According to DFT-r2SCAN, La3NiAg in C2/m has a total magnetic moment per atom of 0.17 Bohr magnetons per atom.

According to r2SCAN+U+rVV10, CsTl2VCl6 in R-3 has a total magnetic moment per atom of 0.20 Bohr magnetons per atom.

At the r2SCAN+U level, low-temperature clinopyroxene LiVSi2O6 shows a total magnetic moment per atom of 0.00 Bohr magnetons per atom.

At the r2SCAN+U level, SrBe2MnF8 in C2/m shows a total magnetic moment per atom of 0.42 Bohr magnetons per atom.

At the r2SCAN+U level, Tl2PbUBr8 in P-1 shows a total magnetic moment per atom of 0.17 Bohr magnetons per atom.

According to r2SCAN+U, Ba2MnF6 in P-3m1 has a total magnetic moment per atom of 0.00 Bohr magnetons per atom.

At the r2SCAN+U level, PbIn2CrF8 in P-1 shows a total magnetic moment per atom of 0.33 Bohr magnetons per atom.

According to DFT-r2SCAN, Rb2YZn3F12 in R-3m has a total magnetic moment per atom of 0.00 Bohr magnetons per atom.

According to DFT-r2SCAN, Sc9In2Ga in P4/mmm has a total magnetic moment per atom of 0.47 Bohr magnetons per atom.

At the r2SCAN+U+rVV10 level, Sn2VF8 in C2/m shows a total magnetic moment per atom of 0.09 Bohr magnetons per atom.

According to DFT-r2SCAN, CsFePaN3 in P2_1/m has a total magnetic moment per atom of 0.00 Bohr magnetons per atom.

According to DFT-r2SCAN, ZrCoGa2 in I4mm has a total magnetic moment per atom of 0.00 Bohr magnetons per atom.

According to DFT-r2SCAN, CuNpO4 in P21/c has a total magnetic moment per atom of 0.00 Bohr magnetons per atom.

At the DFT-r2SCAN level, CrRu3 in Pmm2 shows a total magnetic moment per atom of 0.00 Bohr magnetons per atom.

According to r2SCAN+U+rVV10, Ga2CrCl8 in C2/m has a total magnetic moment per atom of 0.00 Bohr magnetons per atom.

At the DFT-r2SCAN level, VMnRhIr in Pmmm shows a total magnetic moment per atom of 0.53 Bohr magnetons per atom.

At the DFT-r2SCAN level, Ba4Zn5Al in I4mm shows a total magnetic moment per atom of 0.10 Bohr magnetons per atom.

According to DFT-r2SCAN, K3YIr2O9 in P6_3/mmc has a total magnetic moment per atom of 0.00 Bohr magnetons per atom.

According to DFT-r2SCAN, Y4PuSe5 in Immm has a total magnetic moment per atom of 0.00 Bohr magnetons per atom.

At the r2SCAN+U level, YbMn2SbO6 in P2_1/c shows a total magnetic moment per atom of 0.00 Bohr magnetons per atom.

According to r2SCAN+rVV10, AgCu5Cl12 in P-1 has a total magnetic moment per atom of 0.00 Bohr magnetons per atom.

At the DFT-r2SCAN level, Sc2TiPtN in P4/mmm shows a total magnetic moment per atom of 0.00 Bohr magnetons per atom.

At the r2SCAN+rVV10 level, Ba2IrGa in R3m shows a total magnetic moment per atom of 0.10 Bohr magnetons per atom.

According to r2SCAN+U, CsGdCoO3 in Cmcm has a total magnetic moment per atom of 0.67 Bohr magnetons per atom.